First-principles data

Q: What does HSE06@PBE give for a neutral vacancy on the Br sublattice in NaCl-type LiBr (54-atom supercell)?
A: The calculated width of the largest electronic gap close to E_F is 3.756 eV, the calculated energy separation between the highest filled and lowest empty states is 1.065 eV, the net spin magnetic moment per cell is 1 Bohr magnetons and the maximum local spin moment is 0.012 Bohr magnetons.
When undoped LiBr (NaCl structure, Fm-3m) is measured, the band gap is 7.6 eV.

Q: What does PBEsol give for trigonal Re8Ti3Zr in P3m1, #156?
A: The average volume per atom is 16.2 Å³/atom.

Task: estimate the PW91 result for the (11-20) CuPt-ordered GaInSb2 surface (film thickness 11.4 Å) (remark: doubtful: it includes the strain energy of another functional's geometry).
Answer: surface energy 0.38 J/m^2

Task: estimate the vdW-DF-C09 result for the (100) tetragonal FeLiAs surface in P4/nmm, #129 (film thickness 5.7 Å) (remark: doubtful: it includes the strain energy of another functional's geometry).
Answer: surface energy 1.49 J/m^2

Q: What does PBE+D3(BJ) give for a 2D sheet of trigonal MoSTe in P-3m1, #164 (N = 3 layers) (remark: doubtful)?
A: The E_vac − E_CBM is 3.54 eV.

Q: What does rev-vdW-DF2 give for a 2D sheet of orthorhombic TiMnS2Br2 in Pmm2, #25 (1-layer slab)?
A: The calculated E_g is 0.00 eV.

Q: What does HSE06@PBE give for a 2D sheet of rhombohedral In2SeS in R3m, #160 (1-layer slab) (remark: doubtful)?
A: The ionization potential is 6.57 eV.

Task: estimate the revTPSS result for the (110) zincblende HfC surface (film thickness 3.6 Å).
Answer: E_vac − E_CBM 2.98 eV